Calculated properties

Within DFT-PBEsol, ZnCdMg₂Se₄ [R3m, no. 160] (remark: doubtful) is found to have an average ε∞ of 6.058 and an orientationally averaged refractive index in the long-wavelength limit of 2.461.
Within DFT-r2SCAN, RbKScF5 [Pmmm] is found to have a static k value of 9.
InCu₂Ta₂ [I4/mmm, no. 139] was studied in PET-OMAD-S (machine-learned potential), where its softest optical mode frequency at q = 0 (negative if unstable) equals 70.52 cm⁻¹.
Within DFT-PBEsol, Sc₂MgGeN₄ [I4̄2m, no. 121] is found to have a ΔHf of -1.1 eV/atom.
Hg₄MgSTe₄ [I4̄m2, no. 119] ((001) in-plane biaxial strain of +1.5%, no out-of-plane cell relaxation) was studied in DFT-r2SCAN, where its strain energy per atom equals 4.109 meV/atom and its half-trace of the in-plane stress tensor (compression negative) equals 1.279 GPa.
Cd₅SnSe₅Te [P3m1, no. 156] was studied in PET-OMat-S (machine-learned potential) (remark: without LO-TO splitting), where its highest-frequency Γ mode without LO–TO splitting equals 150 cm⁻¹.
Within DFT-HSE06, Zn₄Cd₃Se₇ [R3m, no. 160] ((0001) in-plane biaxial strain of +2%, no out-of-plane cell relaxation) is found to have a calculated direct gap Eg,dir of 1.656 eV, a strain energy per atom of 7.807 meV/atom and a half-trace of the in-plane stress tensor (compression negative) of 2.341 GPa.
Within DFT-r2SCAN, BaSrZrNbO6 [F-43m] is found to have a cell length a of 8.245 Å, a ρ of 5.985 g cm⁻³ and a mean distance to the closest neighbouring atom of 2.209 Å.